Relaxed structures from a DFT study of CCCH2CH2CH(C)O adsorbed on Ir(100)

They can include metastable forms and reference structures, such as a clean host or a free molecule. Learned potentials proposed many of the starting structures, and made any amorphous part.

A slab (C6H5Ir80O), relaxed in rev-vdW-DF2 with the first 48 atoms held:
92
Lattice="10.9144 0 0 0 10.9144 0 0 0 25" pbc="T T F"
Ir 0 0 6
Ir 2.729 0 6
Ir 5.457 0 6
Ir 8.186 0 6
Ir 0 2.729 6
Ir 2.729 2.729 6
Ir 5.457 2.729 6
Ir 8.186 2.729 6
Ir 0 5.457 6
Ir 2.729 5.457 6
Ir 5.457 5.457 6
Ir 8.186 5.457 6
Ir 0 8.186 6
Ir 2.729 8.186 6
Ir 5.457 8.186 6
Ir 8.186 8.186 6
Ir 1.364 1.364 7.929
Ir 4.093 1.364 7.929
Ir 6.822 1.364 7.929
Ir 9.55 1.364 7.929
Ir 1.364 4.093 7.929
Ir 4.093 4.093 7.929
Ir 6.822 4.093 7.929
Ir 9.55 4.093 7.929
Ir 1.364 6.822 7.929
Ir 4.093 6.822 7.929
Ir 6.822 6.822 7.929
Ir 9.55 6.822 7.929
Ir 1.364 9.55 7.929
Ir 4.093 9.55 7.929
Ir 6.822 9.55 7.929
Ir 9.55 9.55 7.929
Ir 0 0 9.859
Ir 2.729 0 9.859
Ir 5.457 0 9.859
Ir 8.186 0 9.859
Ir 0 2.729 9.859
Ir 2.729 2.729 9.859
Ir 5.457 2.729 9.859
Ir 8.186 2.729 9.859
Ir 0 5.457 9.859
Ir 2.729 5.457 9.859
Ir 5.457 5.457 9.859
Ir 8.186 5.457 9.859
Ir 0 8.186 9.859
Ir 2.729 8.186 9.859
Ir 5.457 8.186 9.859
Ir 8.186 8.186 9.859
Ir 9.563 1.35 11.822
Ir 1.362 1.377 11.814
Ir 4.087 1.363 11.817
Ir 6.826 1.366 11.803
Ir 1.359 4.094 11.802
Ir 4.104 4.087 11.796
Ir 6.826 4.091 11.8
Ir 9.541 4.1 11.802
Ir 1.356 6.806 11.815
Ir 4.105 6.822 11.78
Ir 6.817 6.822 11.831
Ir 9.536 6.819 11.812
Ir 6.821 9.545 11.825
Ir 9.565 9.549 11.846
Ir 1.355 9.56 11.812
Ir 4.082 9.562 11.826
Ir 5.479 0.021 13.634
Ir 8.167 0.011 13.641
Ir 5.468 2.727 13.631
Ir 8.188 2.733 13.632
Ir 10.908 2.749 13.625
Ir 2.728 2.751 13.623
Ir 8.187 5.446 13.637
Ir 10.909 5.441 13.635
Ir 8.186 8.183 13.649
Ir 2.791 0.056 13.68
Ir 10.848 0.052 13.728
Ir 2.739 5.447 13.713
Ir 5.478 5.438 13.732
Ir 2.729 8.207 13.746
Ir 5.434 8.228 13.741
Ir 10.878 8.19 13.768
C 4.135 6.392 14.831
C 1.318 8.619 15.023
C 4.065 7.725 15.298
O 1.429 10.868 15.303
C 1.567 9.632 16.088
H 3.594 10.337 16.199
C 3.726 8.233 16.678
C 2.982 9.584 16.726
H 0.768 9.655 16.849
H 3.128 7.447 17.174
H 4.657 8.334 17.261
H 2.909 9.908 17.774

A slab (C6H5Ir80O), relaxed in rev-vdW-DF2 with the first 48 atoms held:
92
Lattice="10.9144 0 0 0 10.9144 0 0 0 25" pbc="T T F"
Ir 0 0 6
Ir 2.729 0 6
Ir 5.457 0 6
Ir 8.186 0 6
Ir 0 2.729 6
Ir 2.729 2.729 6
Ir 5.457 2.729 6
Ir 8.186 2.729 6
Ir 0 5.457 6
Ir 2.729 5.457 6
Ir 5.457 5.457 6
Ir 8.186 5.457 6
Ir 0 8.186 6
Ir 2.729 8.186 6
Ir 5.457 8.186 6
Ir 8.186 8.186 6
Ir 1.364 1.364 7.929
Ir 4.093 1.364 7.929
Ir 6.822 1.364 7.929
Ir 9.55 1.364 7.929
Ir 1.364 4.093 7.929
Ir 4.093 4.093 7.929
Ir 6.822 4.093 7.929
Ir 9.55 4.093 7.929
Ir 1.364 6.822 7.929
Ir 4.093 6.822 7.929
Ir 6.822 6.822 7.929
Ir 9.55 6.822 7.929
Ir 1.364 9.55 7.929
Ir 4.093 9.55 7.929
Ir 6.822 9.55 7.929
Ir 9.55 9.55 7.929
Ir 0 0 9.859
Ir 2.729 0 9.859
Ir 5.457 0 9.859
Ir 8.186 0 9.859
Ir 0 2.729 9.859
Ir 2.729 2.729 9.859
Ir 5.457 2.729 9.859
Ir 8.186 2.729 9.859
Ir 0 5.457 9.859
Ir 2.729 5.457 9.859
Ir 5.457 5.457 9.859
Ir 8.186 5.457 9.859
Ir 0 8.186 9.859
Ir 2.729 8.186 9.859
Ir 5.457 8.186 9.859
Ir 8.186 8.186 9.859
Ir 1.351 1.376 11.809
Ir 4.098 1.362 11.781
Ir 6.823 1.369 11.829
Ir 9.543 1.367 11.829
Ir 1.356 4.103 11.808
Ir 4.094 4.095 11.809
Ir 6.828 4.09 11.803
Ir 9.551 4.084 11.818
Ir 1.376 6.827 11.835
Ir 4.092 6.812 11.823
Ir 6.825 6.817 11.814
Ir 9.552 6.818 11.806
Ir 1.37 9.532 11.768
Ir 4.086 9.52 11.82
Ir 6.822 9.547 11.822
Ir 9.548 9.56 11.815
Ir 0.002 2.734 13.643
Ir 8.186 2.735 13.643
Ir 2.722 5.433 13.631
Ir 5.471 5.451 13.636
Ir 8.191 5.454 13.636
Ir 10.91 5.461 13.635
Ir 5.479 8.167 13.629
Ir 8.198 8.179 13.63
Ir 8.181 10.909 13.643
Ir 2.73 2.716 13.716
Ir 5.47 2.739 13.734
Ir 10.908 8.206 13.681
Ir 0.018 10.893 13.694
Ir 2.693 10.894 13.699
Ir 5.433 10.877 13.709
Ir 2.729 8.146 13.794
C 1.332 9.592 14.712
C 4.118 1.74 14.815
C 4.04 0.401 15.254
O 2.765 8.17 15.79
C 1.8 9.189 16.105
H 4.487 9.742 16.607
C 3.888 10.666 16.595
H 0.967 8.726 16.672
H 1.78 0.273 16.919
C 2.432 10.299 16.966
H 4.293 0.427 17.366
H 2.441 9.95 18.011

A slab (C6H5Ir80O), relaxed in rev-vdW-DF2 with the first 48 atoms held:
92
Lattice="10.9144 0 0 0 10.9144 0 0 0 25" pbc="T T F"
Ir 0 0 6
Ir 2.729 0 6
Ir 5.457 0 6
Ir 8.186 0 6
Ir 0 2.729 6
Ir 2.729 2.729 6
Ir 5.457 2.729 6
Ir 8.186 2.729 6
Ir 0 5.457 6
Ir 2.729 5.457 6
Ir 5.457 5.457 6
Ir 8.186 5.457 6
Ir 0 8.186 6
Ir 2.729 8.186 6
Ir 5.457 8.186 6
Ir 8.186 8.186 6
Ir 1.364 1.364 7.929
Ir 4.093 1.364 7.929
Ir 6.822 1.364 7.929
Ir 9.55 1.364 7.929
Ir 1.364 4.093 7.929
Ir 4.093 4.093 7.929
Ir 6.822 4.093 7.929
Ir 9.55 4.093 7.929
Ir 1.364 6.822 7.929
Ir 4.093 6.822 7.929
Ir 6.822 6.822 7.929
Ir 9.55 6.822 7.929
Ir 1.364 9.55 7.929
Ir 4.093 9.55 7.929
Ir 6.822 9.55 7.929
Ir 9.55 9.55 7.929
Ir 0 0 9.859
Ir 2.729 0 9.859
Ir 5.457 0 9.859
Ir 8.186 0 9.859
Ir 0 2.729 9.859
Ir 2.729 2.729 9.859
Ir 5.457 2.729 9.859
Ir 8.186 2.729 9.859
Ir 0 5.457 9.859
Ir 2.729 5.457 9.859
Ir 5.457 5.457 9.859
Ir 8.186 5.457 9.859
Ir 0 8.186 9.859
Ir 2.729 8.186 9.859
Ir 5.457 8.186 9.859
Ir 8.186 8.186 9.859
Ir 1.362 1.366 11.803
Ir 4.095 1.372 11.815
Ir 6.827 1.356 11.797
Ir 9.564 1.361 11.797
Ir 1.381 4.093 11.849
Ir 4.089 4.105 11.819
Ir 6.809 4.089 11.823
Ir 9.554 4.085 11.828
Ir 1.367 6.812 11.814
Ir 4.085 6.835 11.813
Ir 6.812 6.812 11.823
Ir 9.545 6.821 11.811
Ir 9.55 9.55 11.804
Ir 1.356 9.556 11.794
Ir 4.09 9.564 11.8
Ir 6.832 9.551 11.798
Ir 0.017 2.712 13.644
Ir 10.892 5.469 13.641
Ir 0 8.197 13.63
Ir 2.716 8.218 13.619
Ir 5.455 8.216 13.617
Ir 8.193 8.203 13.633
Ir 0.004 10.913 13.629
Ir 2.721 10.907 13.629
Ir 5.458 10.892 13.628
Ir 8.199 10.902 13.626
Ir 8.221 2.678 13.714
Ir 2.63 5.516 13.702
Ir 8.206 5.505 13.747
Ir 2.74 2.745 13.768
Ir 5.517 5.551 13.762
Ir 5.474 2.64 13.902
C 6.946 3.61 14.843
C 4.052 3.224 15.086
C 6.875 4.943 15.282
O 3.989 5.527 15.295
C 4.046 4.331 16.116
H 3.098 4.292 16.681
C 6.427 5.318 16.661
H 6.162 6.385 16.697
C 5.235 4.424 17.101
H 5.596 3.4 17.286
H 7.254 5.157 17.374
H 4.858 4.817 18.057

A slab (C6H5Ir80O), relaxed in rev-vdW-DF2 with the first 48 atoms held:
92
Lattice="10.9144 0 0 0 10.9144 0 0 0 25" pbc="T T F"
Ir 0 0 6
Ir 2.729 0 6
Ir 5.457 0 6
Ir 8.186 0 6
Ir 0 2.729 6
Ir 2.729 2.729 6
Ir 5.457 2.729 6
Ir 8.186 2.729 6
Ir 0 5.457 6
Ir 2.729 5.457 6
Ir 5.457 5.457 6
Ir 8.186 5.457 6
Ir 0 8.186 6
Ir 2.729 8.186 6
Ir 5.457 8.186 6
Ir 8.186 8.186 6
Ir 1.364 1.364 7.929
Ir 4.093 1.364 7.929
Ir 6.822 1.364 7.929
Ir 9.55 1.364 7.929
Ir 1.364 4.093 7.929
Ir 4.093 4.093 7.929
Ir 6.822 4.093 7.929
Ir 9.55 4.093 7.929
Ir 1.364 6.822 7.929
Ir 4.093 6.822 7.929
Ir 6.822 6.822 7.929
Ir 9.55 6.822 7.929
Ir 1.364 9.55 7.929
Ir 4.093 9.55 7.929
Ir 6.822 9.55 7.929
Ir 9.55 9.55 7.929
Ir 0 0 9.859
Ir 2.729 0 9.859
Ir 5.457 0 9.859
Ir 8.186 0 9.859
Ir 0 2.729 9.859
Ir 2.729 2.729 9.859
Ir 5.457 2.729 9.859
Ir 8.186 2.729 9.859
Ir 0 5.457 9.859
Ir 2.729 5.457 9.859
Ir 5.457 5.457 9.859
Ir 8.186 5.457 9.859
Ir 0 8.186 9.859
Ir 2.729 8.186 9.859
Ir 5.457 8.186 9.859
Ir 8.186 8.186 9.859
Ir 1.366 1.36 11.81
Ir 4.099 1.366 11.803
Ir 6.823 1.372 11.818
Ir 9.542 1.353 11.808
Ir 1.37 4.094 11.782
Ir 4.095 4.087 11.829
Ir 6.815 4.089 11.829
Ir 9.538 4.08 11.81
Ir 4.094 6.824 11.822
Ir 6.82 6.811 11.815
Ir 9.556 6.839 11.768
Ir 1.357 6.85 11.82
Ir 9.562 9.543 11.836
Ir 1.363 9.558 11.823
Ir 4.097 9.553 11.814
Ir 6.824 9.552 11.807
Ir 2.743 0.004 13.636
Ir 5.463 0.003 13.636
Ir 10.908 0.023 13.632
Ir 5.458 2.721 13.643
Ir 8.188 2.722 13.644
Ir 5.453 5.462 13.644
Ir 2.751 8.203 13.629
Ir 5.469 8.192 13.63
Ir 8.181 10.91 13.635
Ir 0.002 2.739 13.716
Ir 2.744 2.713 13.736
Ir 2.705 5.492 13.706
Ir 8.205 5.478 13.695
Ir 10.88 5.475 13.699
Ir 8.181 8.164 13.683
Ir 0 8.224 13.797
C 9.524 6.776 14.715
C 1.393 3.709 14.816
C 1.315 5.05 15.253
O 0.037 8.2 15.794
C 9.992 7.177 16.109
C 1.17 5.7 16.595
H 1.771 6.622 16.602
H 9.158 7.633 16.68
H 9.977 5.183 16.936
C 10.631 6.07 16.971
H 1.578 5.026 17.365
H 10.647 6.425 18.013

A slab (C6H5Ir80O), relaxed in rev-vdW-DF2 with the first 48 atoms held:
92
Lattice="10.9144 0 0 0 10.9144 0 0 0 25" pbc="T T F"
Ir 0 0 6
Ir 2.729 0 6
Ir 5.457 0 6
Ir 8.186 0 6
Ir 0 2.729 6
Ir 2.729 2.729 6
Ir 5.457 2.729 6
Ir 8.186 2.729 6
Ir 0 5.457 6
Ir 2.729 5.457 6
Ir 5.457 5.457 6
Ir 8.186 5.457 6
Ir 0 8.186 6
Ir 2.729 8.186 6
Ir 5.457 8.186 6
Ir 8.186 8.186 6
Ir 1.364 1.364 7.929
Ir 4.093 1.364 7.929
Ir 6.822 1.364 7.929
Ir 9.55 1.364 7.929
Ir 1.364 4.093 7.929
Ir 4.093 4.093 7.929
Ir 6.822 4.093 7.929
Ir 9.55 4.093 7.929
Ir 1.364 6.822 7.929
Ir 4.093 6.822 7.929
Ir 6.822 6.822 7.929
Ir 9.55 6.822 7.929
Ir 1.364 9.55 7.929
Ir 4.093 9.55 7.929
Ir 6.822 9.55 7.929
Ir 9.55 9.55 7.929
Ir 0 0 9.859
Ir 2.729 0 9.859
Ir 5.457 0 9.859
Ir 8.186 0 9.859
Ir 0 2.729 9.859
Ir 2.729 2.729 9.859
Ir 5.457 2.729 9.859
Ir 8.186 2.729 9.859
Ir 0 5.457 9.859
Ir 2.729 5.457 9.859
Ir 5.457 5.457 9.859
Ir 8.186 5.457 9.859
Ir 0 8.186 9.859
Ir 2.729 8.186 9.859
Ir 5.457 8.186 9.859
Ir 8.186 8.186 9.859
Ir 1.376 1.368 11.839
Ir 4.087 1.375 11.815
Ir 6.809 1.384 11.817
Ir 9.55 1.363 11.821
Ir 1.383 4.077 11.829
Ir 4.098 4.106 11.822
Ir 6.811 4.092 11.828
Ir 9.555 4.1 11.805
Ir 1.356 6.824 11.804
Ir 4.096 6.826 11.813
Ir 6.83 6.82 11.806
Ir 9.549 6.823 11.812
Ir 1.345 9.537 11.8
Ir 4.084 9.529 11.809
Ir 9.548 9.54 11.819
Ir 6.829 9.552 11.771
Ir 8.21 2.749 13.631
Ir 10.898 2.739 13.642
Ir 0.002 5.461 13.634
Ir 2.726 5.475 13.63
Ir 5.458 5.48 13.634
Ir 8.196 5.462 13.637
Ir 0 8.176 13.639
Ir 2.719 8.168 13.634
Ir 10.911 10.909 13.635
Ir 5.448 0.022 13.743
Ir 8.179 0.034 13.69
Ir 2.69 2.785 13.729
Ir 5.53 2.767 13.709
Ir 5.478 8.193 13.724
Ir 8.189 8.191 13.738
Ir 2.666 10.9 13.73
C 6.849 9.239 14.85
C 3.996 0.387 14.994
C 6.831 10.593 15.272
O 4.26 2.607 15.382
C 4.183 1.335 16.111
H 7.28 1.478 16.243
C 6.746 0.548 16.499
H 3.276 1.426 16.736
C 5.341 0.927 17.046
H 7.306 0.076 17.326
H 4.929 0.061 17.593
H 5.482 1.726 17.791
